Simulation summary

triclinic C16H11N3 (space group #2), at 3 GPa by rVV10 -> electron band mass 4.05 mₑ
wurtzite beryllium monoxide (space group #186) by PBEsol -> electron band mass 0.59 mₑ